Calculated properties

DFT (r2SCAN) gives MgAg3 in P63/mmc (on the lattice of PdAg3) an electrical resistivity at 300 K of 3.0 μΩ·cm. DFT (r2SCAN) gives VTaNb intermetallic in P3m1 an electrical resistivity at 300 K of 41.1 μΩ·cm. DFT (r2SCAN) predicts that MoTa<sub>2</sub>VC<sub>3</sub> (molybdenum tantalum vanadium carbide) in R3m has an electrical resistivity at 300 K of 66.8 μΩ·cm. DFT (PBEsol) predicts that In3TeIS in P3m1 has an electrical resistivity at 300 K of 303.6 μΩ·cm. DFT (PBEsol) predicts that MoP (molybdenum phosphide) in I4<sub>1</sub>md has an electrical resistivity at 300 K of 26.3 μΩ·cm. DFT (r2SCAN) gives ZrTiW<sub>4</sub> intermetallic in F-43m an electrical resistivity at 300 K of 11.7 μΩ·cm. DFT (r2SCAN) predicts that Ti<sub>3</sub>MoGe<sub>2</sub> (titanium molybdenum germanide) in P-3m1 has an electrical resistivity at 300 K of 65.0 μΩ·cm. DFT (r2SCAN) predicts that Sr<sub>2</sub>PdZnN (strontium palladium zinc nitride) in P4/mmm has an electrical resistivity at 300 K of 38.3 μΩ·cm. DFT (PBEsol) predicts that Ta2Pd in I4/mcm (on the lattice of Ta2Ni) has an electrical resistivity at 300 K of 54.8 μΩ·cm. DFT (r2SCAN) gives TaNbCo<sub>6</sub> intermetallic in Fm-3m an electrical resistivity at 300 K of 9.9 μΩ·cm. DFT (PBEsol) gives ZrNiSb (zirconium nickel antimonide) in P6<sub>3</sub>mc an electrical resistivity at 300 K of 42.3 μΩ·cm. DFT (r2SCAN) gives VMoSi<sub>2</sub> (vanadium molybdenum silicide) in Pmm2 (on the lattice of TiMoSi2) an electrical resistivity at 300 K of 26.2 μΩ·cm. DFT (r2SCAN) gives HfRh<sub>2</sub>Zn intermetallic in Fm-3m an electrical resistivity at 300 K of 14.0 μΩ·cm. DFT (PBEsol) gives Hf2Ir in P4/mmm an electrical resistivity at 300 K of 51.7 μΩ·cm. DFT (r2SCAN) gives ZrNiCuAl intermetallic in P6<sub>3</sub>mc an electrical resistivity at 300 K of 45.6 μΩ·cm. DFT (r2SCAN) gives CaIr2SiGe in I4mm an electrical resistivity at 300 K of 13.4 μΩ·cm. DFT (PBEsol) gives VW intermetallic in R-3m (4 + 4 superlattice) an electrical resistivity at 300 K of 9.0 μΩ·cm. DFT (PBEsol) gives Ti<sub>3</sub>IrAgIn<sub>3</sub> intermetallic in P-6 (remark: doubtful) an electrical resistivity at 300 K of 147.5 μΩ·cm. DFT (r2SCAN) predicts that La<sub>2</sub>PdCuGe<sub>2</sub> (lanthanum palladium copper germanide) in P-6m2 (on the lattice of La2NiCuGe2) has an electrical resistivity at 300 K of 38.9 μΩ·cm. DFT (r2SCAN) gives IrLiIn2 in Fm-3m (on the lattice of IrRhIn2) an electrical resistivity at 300 K of 8.4 μΩ·cm. DFT (PBEsol) gives Sc<sub>4</sub>Zn<sub>3</sub>Mg intermetallic in R-3m (on the lattice of Sc4Zn3Al) an electrical resistivity at 300 K of 40.8 μΩ·cm. DFT (PBEsol) gives NbRu<sub>4</sub>Al<sub>3</sub> intermetallic in Pmmm an electrical resistivity at 300 K of 13.0 μΩ·cm. DFT (r2SCAN) predicts that Ti<sub>2</sub>Zn<sub>2</sub>InGa intermetallic in P-6m2 (remark: doubtful) has an electrical resistivity at 300 K of 43.9 μΩ·cm. DFT (PBEsol) predicts that La<sub>2</sub>Cu<sub>3</sub>Ge (lanthanum copper germanide) in Pmm2 (on the lattice of La2Zn3Ge) has an electrical resistivity at 300 K of 65.4 μΩ·cm.